Relaxed structures from a DFT study of interstitial N at the Σ3 (112)[1-10] symmetric tilt grain boundary in L12 Al3Sc

They can include metastable forms and reference structures, such as a clean host or a free molecule. Learned potentials proposed many of the starting structures, and made any amorphous part.

A slab (180 Al, 1 N and 60 Sc atoms, net moment 0.3 μB), relaxed in r2SCAN with the first 40 atoms held:
241
Lattice="11.5587 7.0782 0 -11.5587 7.0782 0 0 0 37.88" pbc="T T F"
Sc -2.837 4.815 17.928
Sc 2.929 4.818 17.918
Sc -2.837 11.892 17.928
Sc 2.929 11.896 17.918
Al -5.735 4.847 17.97
Al 0.047 4.75 18.023
Al 5.824 4.847 17.97
Al 0.047 11.828 18.023
Al -9.948 7.14 18.99
Al -1.516 7.138 18.99
Al 1.611 7.14 18.99
Al 10.043 7.139 18.99
Al -7.164 7.185 18.992
Al -4.304 7.18 18.992
Al 4.395 7.185 18.992
Al 7.255 7.18 18.992
Sc 0.047 2.251 20.009
Sc 0.047 9.329 20.009
Al -7.126 4.617 20.231
Al -4.346 4.615 20.234
Al 4.433 4.617 20.231
Al 7.213 4.615 20.234
Al -1.445 4.704 20.295
Al 1.534 4.707 20.292
Al -1.445 11.782 20.295
Al 1.534 11.785 20.292
Sc -2.911 2.212 20.728
Sc 2.998 2.212 20.741
Al -5.736 9.197 20.747
Al 5.823 9.198 20.747
Sc -2.911 9.29 20.728
Sc 2.998 9.29 20.741
Al -7.139 6.947 21.748
Al 4.42 6.946 21.748
Al -10.132 7.026 21.709
Al -1.352 7.026 21.714
Al 1.427 7.026 21.709
Al 10.207 7.026 21.714
Al -4.331 6.947 21.751
Al 7.228 6.947 21.751
Al -2.376 6.996 6.378
Al -5.163 6.66 6.547
Al 2.856 7.023 6.572
Al 8.885 7.013 6.567
Al 0.161 7.724 6.618
Al 0.097 0.608 6.669
Al 5.838 7.068 6.722
Al -6.965 8.852 7.042
Al 1.966 2.524 7.134
Al -1.76 9.592 7.129
Al 1.797 9.633 7.098
Al -1.672 2.5 7.16
Al -4.283 9.009 7.151
Al 4.409 9.4 7.272
Al 7.264 9.37 7.281
Sc 0.25 4.956 7.438
N -5.683 10.301 7.407
Sc -0.209 12.006 7.52
Sc 4.177 4.532 7.609
Sc -3.984 11.698 7.686
Al -5.774 4.673 8.068
Sc -2.969 4.79 8.084
Sc 3.009 11.89 8.072
Al -9.995 7.183 8.83
Al -1.414 7.159 8.888
Al 1.558 7.162 8.94
Al 10.107 7.194 8.946
Al -7.124 7.105 8.994
Al 4.355 7.184 9.02
Al 7.302 7.199 9.033
Al -4.265 7.14 9.059
Sc 0.094 2.489 9.634
Al 2.994 2.516 9.677
Al 2.939 9.508 9.733
Sc -5.716 9.591 9.667
Al -2.863 9.574 9.68
Sc 0.035 9.556 9.658
Al -2.837 2.432 9.766
Sc 5.827 9.532 9.862
Al 1.502 4.875 10.444
Al -1.407 11.948 10.439
Al -1.321 4.853 10.476
Al 1.419 11.941 10.464
Al -7.2 4.821 10.613
Al -4.282 4.817 10.619
Al 4.382 4.858 10.568
Al 7.274 4.854 10.599
Al 0.059 0.14 11.377
Sc -8.638 7.199 11.436
Al -5.736 7.199 11.433
Al 0.052 7.216 11.402
Sc -2.819 7.189 11.452
Sc 2.927 7.217 11.502
Al 5.825 7.197 11.484
Sc 8.731 7.209 11.509
Al -1.362 2.494 12.236
Al 1.501 2.508 12.209
Al -1.397 9.574 12.223
Al 1.476 9.583 12.236
Al -7.172 9.555 12.252
Al -4.283 9.557 12.258
Al 4.374 9.553 12.32
Al 7.281 9.55 12.318
Al 2.921 4.818 13.043
Sc -5.732 4.839 13.098
Al -2.822 4.826 13.081
Sc 5.826 4.838 13.104
Sc 0.047 4.854 13.067
Al -2.828 11.894 13.05
Sc 0.049 11.931 13.058
Al 2.919 11.91 13.079
Al -10.069 7.22 13.927
Al -7.19 7.218 13.925
Al -4.275 7.216 13.933
Al -1.392 7.217 13.937
Al 1.478 7.216 13.949
Al 10.179 7.216 13.947
Al 4.369 7.213 13.959
Al 7.285 7.213 13.963
Sc -2.834 2.479 14.849
Al 0.054 2.481 14.799
Sc 2.941 2.487 14.811
Al -5.731 9.566 14.799
Sc -2.844 9.562 14.822
Al 0.04 9.557 14.799
Sc 2.93 9.561 14.848
Al 5.826 9.571 14.832
Al -1.384 4.848 15.558
Al 1.475 4.843 15.554
Al -7.183 4.867 15.55
Al -4.28 4.865 15.555
Al 4.378 4.861 15.552
Al 7.276 4.857 15.557
Al -1.381 11.921 15.557
Al 1.477 11.929 15.551
Sc -5.733 7.218 16.403
Sc 5.826 7.215 16.42
Sc 0.048 0.115 16.474
Al -8.61 7.223 16.453
Al -2.857 7.22 16.462
Sc 0.045 7.194 16.478
Al 2.949 7.219 16.466
Al 8.705 7.216 16.468
Al 1.543 2.398 17.444
Al -1.45 9.474 17.448
Al -1.447 2.396 17.458
Al 1.543 9.475 17.456
Al -7.154 9.507 17.551
Al -4.31 9.505 17.561
Al 4.405 9.508 17.565
Al 7.25 9.504 17.58
Al -2.857 4.577 22.625
Al 2.943 4.574 22.624
Al -2.857 11.656 22.625
Al 2.944 11.652 22.624
Sc -5.739 4.563 22.655
Sc 0.046 4.616 22.652
Sc 5.819 4.564 22.656
Sc 0.046 11.695 22.651
Al -1.382 2.223 23.288
Al 1.465 2.22 23.29
Al -4.291 9.28 23.349
Al -1.382 9.301 23.288
Al 1.465 9.298 23.29
Al 7.269 9.28 23.35
Al -7.175 9.281 23.355
Al 4.383 9.281 23.355
Sc -8.63 6.975 24.237
Al -5.73 6.966 24.233
Al 0.036 6.985 24.223
Sc 2.929 6.974 24.237
Al 5.828 6.966 24.233
Al 0.036 14.063 24.223
Sc -2.843 6.972 24.261
Sc 8.715 6.972 24.262
Al -7.177 4.61 25.11
Al -4.293 4.611 25.1
Al -1.4 4.612 25.089
Al 1.488 4.613 25.101
Al 4.381 4.61 25.111
Al 7.265 4.611 25.101
Al -1.399 11.69 25.089
Al 1.488 11.691 25.1
Al -2.841 2.235 25.895
Al 2.933 2.244 25.914
Sc 0.035 2.25 25.86
Sc -5.723 9.32 25.879
Al -2.841 9.314 25.895
Sc 0.035 9.329 25.86
Al 2.933 9.322 25.914
Sc 5.836 9.32 25.878
Al -10.111 6.969 26.728
Al -7.14 6.963 26.731
Al 1.448 6.969 26.728
Al 4.419 6.963 26.731
Al -4.29 6.959 26.797
Al -1.398 6.963 26.791
Al 7.269 6.96 26.797
Al 10.16 6.963 26.791
Sc -2.844 4.564 27.541
Sc -2.843 11.642 27.541
Al -5.717 4.586 27.65
Al 0.028 4.588 27.639
Sc 2.933 4.628 27.609
Al 5.842 4.586 27.649
Al 0.029 11.666 27.639
Sc 2.933 11.706 27.607
Al 1.449 2.273 28.44
Al -1.379 9.305 28.45
Al -7.139 9.352 28.442
Al 1.448 9.353 28.44
Al 4.42 9.353 28.441
Al -1.379 2.227 28.45
Al -4.306 9.303 28.455
Al 7.253 9.303 28.455
Al -8.625 7.112 28.992
Al 2.934 7.115 28.989
Al -2.844 6.848 29.329
Al 8.715 6.848 29.329
Sc -5.774 6.954 29.366
Sc 0.089 6.953 29.363
Sc 5.785 6.954 29.366
Sc 0.089 14.031 29.364
Al -7.06 4.492 30.185
Al -4.262 4.542 30.177
Al -1.427 4.543 30.18
Al 1.364 4.492 30.177
Al 4.503 4.489 30.185
Al 7.299 4.542 30.177
Al -1.425 11.621 30.179
Al 1.367 11.572 30.178
Sc -2.841 2.108 30.911
Sc 2.938 2.117 30.923
Al 0.012 2.339 30.923
Sc -2.84 9.186 30.911
Sc 2.938 9.194 30.923
Al -5.7 9.417 30.929
Al 0.014 9.419 30.922
Al 5.857 9.418 30.927
Al -8.632 6.221 31.407
Al 2.928 6.217 31.399

A slab (180 Al and 60 Sc atoms, net moment 0.6 μB), relaxed in r2SCAN with the first 40 atoms held:
240
Lattice="11.5587 7.0782 0 -11.5587 7.0782 0 0 0 37.88" pbc="T T F"
Sc -2.837 4.815 17.928
Sc 2.929 4.818 17.918
Sc -2.837 11.892 17.928
Sc 2.929 11.896 17.918
Al -5.735 4.847 17.97
Al 0.047 4.75 18.023
Al 5.824 4.847 17.97
Al 0.047 11.828 18.023
Al -9.948 7.14 18.99
Al -1.516 7.138 18.99
Al 1.611 7.14 18.99
Al 10.043 7.139 18.99
Al -7.164 7.185 18.992
Al -4.304 7.18 18.992
Al 4.395 7.185 18.992
Al 7.255 7.18 18.992
Sc 0.047 2.251 20.009
Sc 0.047 9.329 20.009
Al -7.126 4.617 20.231
Al -4.346 4.615 20.234
Al 4.433 4.617 20.231
Al 7.213 4.615 20.234
Al -1.445 4.704 20.295
Al 1.534 4.707 20.292
Al -1.445 11.782 20.295
Al 1.534 11.785 20.292
Sc -2.911 2.212 20.728
Sc 2.998 2.212 20.741
Al -5.736 9.197 20.747
Al 5.823 9.198 20.747
Sc -2.911 9.29 20.728
Sc 2.998 9.29 20.741
Al -7.139 6.947 21.748
Al 4.42 6.946 21.748
Al -10.132 7.026 21.709
Al -1.352 7.026 21.714
Al 1.427 7.026 21.709
Al 10.207 7.026 21.714
Al -4.331 6.947 21.751
Al 7.228 6.947 21.751
Al -2.543 7.1 6.446
Al 8.859 7.126 6.486
Al 2.845 7.156 6.487
Al 0.081 0.612 6.608
Al -5.387 6.852 6.641
Al 0.081 7.796 6.597
Al 5.836 7.131 6.73
Al 1.808 2.538 7.106
Al -1.773 9.619 7.116
Al 1.798 9.648 7.114
Al -1.664 2.525 7.153
Al -7.096 9.052 7.19
Al -4.374 9.246 7.223
Sc 0.12 5.029 7.338
Al 7.259 9.439 7.276
Al 4.412 9.473 7.259
Sc -0.113 12.018 7.459
Sc 3.314 4.761 7.993
Sc -3.238 11.882 8.04
Sc 3.018 11.941 8.046
Al -5.756 4.698 8.055
Sc -2.961 4.813 8.09
Al -10.011 7.2 8.8
Al -1.415 7.164 8.896
Al 1.573 7.162 8.878
Al 10.084 7.189 8.885
Al -7.112 7.13 9.001
Al -4.242 7.187 9.048
Al 4.376 7.249 9.011
Al 7.272 7.26 9.027
Sc 0.081 2.494 9.631
Sc 0.028 9.555 9.645
Al 2.989 2.452 9.712
Al -2.875 9.539 9.747
Al 2.936 9.54 9.73
Al -2.841 2.453 9.76
Sc -5.722 9.555 9.802
Sc 5.824 9.556 9.866
Al 1.507 4.871 10.43
Al -1.408 11.944 10.44
Al 1.424 11.946 10.443
Al -1.327 4.861 10.468
Al -7.205 4.831 10.601
Al -4.28 4.831 10.619
Al 4.405 4.845 10.614
Al 7.249 4.846 10.644
Al 0.047 0.134 11.353
Sc -8.64 7.197 11.434
Al 0.065 7.213 11.382
Al -5.733 7.194 11.455
Sc -2.821 7.19 11.464
Sc 2.937 7.211 11.47
Al 5.825 7.214 11.49
Sc 8.722 7.2 11.479
Al -1.37 2.486 12.233
Al 1.489 2.493 12.213
Al -1.389 9.567 12.233
Al 1.476 9.576 12.227
Al -7.176 9.547 12.29
Al -4.286 9.55 12.301
Al 4.368 9.556 12.318
Al 7.285 9.553 12.318
Sc 0.057 4.852 13.041
Sc 0.04 11.931 13.039
Sc -5.734 4.842 13.097
Al -2.817 4.825 13.083
Al 2.925 4.824 13.058
Sc 5.824 4.847 13.121
Al -2.833 11.902 13.071
Al 2.913 11.911 13.075
Al -10.077 7.215 13.923
Al -7.196 7.213 13.936
Al -4.273 7.212 13.947
Al -1.384 7.214 13.938
Al 1.484 7.217 13.937
Al 10.171 7.217 13.937
Al 4.366 7.221 13.957
Al 7.287 7.219 13.962
Sc -2.837 2.482 14.849
Al 0.049 2.481 14.791
Sc 2.935 2.482 14.824
Al -5.733 9.569 14.82
Sc -2.842 9.558 14.838
Al 0.044 9.559 14.792
Sc 2.93 9.564 14.846
Al 5.826 9.575 14.83
Al 1.475 4.848 15.548
Al -7.186 4.87 15.55
Al 1.473 11.931 15.547
Al -1.38 4.849 15.553
Al -4.278 4.867 15.556
Al 4.373 4.867 15.554
Al 7.279 4.864 15.56
Al -1.382 11.926 15.552
Sc -5.734 7.217 16.411
Sc 5.825 7.219 16.422
Sc 0.046 0.117 16.47
Al -8.613 7.219 16.453
Al -2.856 7.217 16.463
Sc 0.047 7.196 16.476
Al 2.947 7.221 16.463
Al 8.705 7.217 16.466
Al 1.543 2.396 17.447
Al -1.449 2.396 17.458
Al -1.451 9.473 17.454
Al 1.544 9.475 17.456
Al -7.156 9.506 17.559
Al -4.31 9.504 17.569
Al 4.404 9.508 17.566
Al 7.25 9.505 17.579
Al -2.857 4.577 22.625
Al 2.944 4.574 22.623
Al -2.857 11.655 22.625
Al 2.944 11.652 22.624
Sc -5.739 4.563 22.655
Sc 0.046 4.616 22.652
Sc 5.819 4.564 22.657
Sc 0.046 11.694 22.651
Al -1.382 2.222 23.288
Al 1.465 2.22 23.29
Al -4.29 9.28 23.349
Al -1.382 9.3 23.288
Al 1.465 9.298 23.291
Al 7.269 9.28 23.35
Al -7.175 9.281 23.355
Al 4.383 9.281 23.355
Sc -8.63 6.974 24.237
Al -5.73 6.966 24.233
Al 0.036 6.985 24.223
Sc 2.929 6.974 24.237
Al 5.828 6.966 24.233
Al 0.036 14.063 24.223
Sc -2.843 6.972 24.262
Sc 8.715 6.972 24.262
Al -7.177 4.61 25.11
Al -4.293 4.611 25.101
Al -1.4 4.612 25.089
Al 1.488 4.613 25.101
Al 4.381 4.61 25.111
Al 7.265 4.611 25.101
Al -1.399 11.69 25.089
Al 1.488 11.691 25.1
Al -2.841 2.235 25.895
Sc 0.035 2.25 25.86
Al 2.933 2.244 25.914
Sc -5.723 9.32 25.879
Al -2.841 9.313 25.895
Sc 0.035 9.328 25.861
Al 2.933 9.322 25.914
Sc 5.836 9.32 25.879
Al -10.111 6.968 26.728
Al -7.14 6.963 26.731
Al 1.448 6.968 26.728
Al 4.419 6.963 26.731
Al -4.29 6.959 26.797
Al -1.398 6.962 26.791
Al 7.269 6.959 26.797
Al 10.16 6.963 26.791
Sc -2.844 4.563 27.54
Sc -2.843 11.641 27.541
Al -5.717 4.586 27.65
Al 0.028 4.588 27.639
Sc 2.933 4.628 27.609
Al 5.842 4.586 27.65
Al 0.029 11.666 27.639
Sc 2.933 11.706 27.607
Al -1.379 2.227 28.45
Al 1.449 2.273 28.439
Al -1.379 9.305 28.45
Al -7.139 9.352 28.442
Al 1.448 9.352 28.44
Al 4.42 9.353 28.442
Al -4.305 9.303 28.455
Al 7.253 9.303 28.455
Al -8.625 7.113 28.991
Al 2.934 7.114 28.99
Al -2.844 6.848 29.329
Al 8.715 6.848 29.329
Sc -5.774 6.954 29.366
Sc 0.089 6.953 29.363
Sc 5.785 6.954 29.366
Sc 0.089 14.031 29.363
Al -7.059 4.491 30.185
Al -4.261 4.542 30.177
Al -1.426 4.542 30.18
Al 1.364 4.492 30.177
Al 4.503 4.49 30.185
Al 7.298 4.541 30.177
Al -1.425 11.621 30.179
Al 1.367 11.571 30.178
Sc -2.841 2.107 30.911
Sc 2.938 2.116 30.923
Al 0.012 2.339 30.922
Sc -2.84 9.186 30.911
Sc 2.938 9.194 30.923
Al -5.7 9.417 30.929
Al 0.013 9.418 30.922
Al 5.857 9.418 30.928
Al -8.632 6.22 31.405
Al 2.927 6.218 31.401
